Simulation summary

compound  functional  ΔS_TS (298 K, 1 bar, singlet, step 2 of 2, vs. separated reactants) [J/(mol K)]  ΔZPE‡ relative to separated reactants (singlet path, step 2 of 2) [kJ mol⁻¹]
vapor-phase conversion of RuCl2(CO)2 into RuH(CH3)Cl2(CO)2 via CH4 oxidative addition  ωB97X-D3(BJ)  -149.1  0.6